Calculated properties

trigonal PbAs<sub>2</sub>O<sub>6</sub> (space group P-31m, trigonal); WC; calculated bandgap energy: 2.10 eV
trigonal SrSnSeO<sub>6</sub> (space group P312, trigonal); PBEsol (remark: doubtful); hole conductivity effective mass (directional harmonic mean): 4.412 m₀
CsGaTe2 (space group C2); HSE06; calculated bandgap energy: 2.40 eV
rhombohedral niobium nitride Nb<sub>3</sub>N<sub>2</sub> (space group R-3c, rhombohedral); r2SCAN; lattice constant a: 5.262 Å; unit-cell edge length c: 15.55 Å; density: 8.196 g/cc; nearest-neighbor distance averaged over all atoms: 2.139 Å